Calculated properties

When CaAl2 (Fd-3m) (on the lattice of CaIr2) is calculated with rSCAN, the near-Fermi-level density of states (DOS, window half-width ≈ 0.2 eV) is 0.406 states/eV per atom.
We ran PBE on a sheet of FeMnPBr and found that its near-Fermi-level density of states (DOS, window half-width ≈ 0.2 eV) is 0.606 states/eV per atom, its spin polarisation of the electronic states near the Fermi level is 57.87 % and its max. atomic spin moment ms is 2.384 Bohr magnetons.